r2SCAN meta-GGA run on Mn-Ga compound Mn13Ga9 (C2/m) finished: Mn 3d PDOS per atom integrated over occupied states = 5.7, occupied Mn 3d band center relative to the Fermi level = -2.90 eV, Ga 4s PDOS per atom integrated over occupied states = 1.3, occupied Ga 4s band center relative to the Fermi level = -6.88 eV, Ga 4p PDOS per atom integrated over occupied states = 2.6, occupied Ga 4p band center relative to the Fermi level = -3.35 eV
r2SCAN+U run on MgMnP2O7 (C2) finished: Mn 3d PDOS per atom integrated over occupied states = 5.2, mean energy of the filled manganese 3d states measured from the valence band edge = -2.16 eV, P 3p PDOS per atom integrated over occupied states = 1.1, mean energy of the filled phosphorus 3p states measured from the valence band edge = -6.56 eV, O 2p PDOS per atom integrated over occupied states = 5.1, mean energy of the filled oxygen 2p states measured from the valence band edge = -4.08 eV
r2SCAN meta-GGA run on Sr3Pd4In7 (C2/m) finished: Pd 4d PDOS per atom integrated over occupied states = 9.4, occupied Pd 4d band center relative to the Fermi level = -2.97 eV, In 5s PDOS per atom integrated over occupied states = 1.2, occupied In 5s band center relative to the Fermi level = -5.49 eV, In 5p PDOS per atom integrated over occupied states = 2.2, occupied In 5p band center relative to the Fermi level = -2.59 eV
r2SCAN meta-GGA run on Ag-Ga-Al compound Ag2Ga5Al5 (C2/m) finished: Ag 4d PDOS per atom integrated over occupied states = 9.7, occupied Ag 4d band center relative to the Fermi level = -5.87 eV, Ga 4s PDOS per atom integrated over occupied states = 1.2, occupied Ga 4s band center relative to the Fermi level = -5.54 eV, Ga 4p PDOS per atom integrated over occupied states = 2.0, occupied Ga 4p band center relative to the Fermi level = -4.11 eV